tetragonal Ca2K2SbAs (P4mm) / GGA-PBEsol / elastic constant C33 34.72 GPa / elastic constant C44 6.52 GPa / Poisson's ratio (Hill average) 0.288 / longitudinal speed of sound in a polycrystal 3.545 km/s / transverse speed of sound in a polycrystal 1.933 km/s / elastic Debye temperature 195.9 K
RbGaH (R-3m), on the lattice of KGaH / HSE / calculated band gap 0.00 eV
cubic Ni3Ta (Pm-3n) / MS1 / formation energy -0.25 eV per atom
Na2LiTl2Br5 (C2/m) / r²SCAN / mean distance from Na to its 5 nearest neighbours 2.884 Å / mean distance from Li to its 5 nearest neighbours 2.875 Å
D019 InNi3, [1-100] axis strained uniaxially by -1.6% / GGA-PBEsol / density of states within about 0.2 eV of the Fermi level 1.119 states/eV per atom / spin polarisation near the Fermi level -38.77 % / largest spin moment on one atom 0.189 μB / energy relative to the unstrained cell 1.726 meV/atom / uniaxial stress, positive in tension -2.697 GPa
monoclinic Sr4GeTeI2 (P2/m), [100] axis strained uniaxially by -3% / HISS / calculated band gap 0.81 eV
monoclinic Sr4Zn2SbAsBi2 (Cm) / r²SCAN / lattice constant a 18.93 Å / lattice constant b 4.557 Å / lattice constant c 7.531 Å / density 5.603 g/cm³ / mean distance to the nearest neighbour 2.855 Å / β of the conventional cell 90.14 °
orthorhombic Sn3PdAu4 (Pmm2) / r²SCAN / volume 21.7 Å³ per atom
orthorhombic AuLaS2 (Pmma) / N12 / lowest optical phonon at the zone centre (negative if imaginary) -36.32 cm⁻¹
monoclinic Bi2AsSeS (C2/m) / HSE (remark: doubtful: it includes the strain energy of another functional's geometry) / energy of mixing from Bi2AsS2 and Bi2AsSe2 in the C2/m structure -0.848 meV/atom
rhombohedral Mg3RbCs2H9 (R-3m), [11-20] axis strained uniaxially by -3% / WC / energy relative to the unstrained cell 2.315 meV/atom / uniaxial stress, positive in tension -1.569 GPa
orthorhombic Ti3NbN4 (Pmmm) / DFT-LDA (remark: doubtful: it includes the strain energy of another functional's geometry) / formation energy -2.21 eV per atom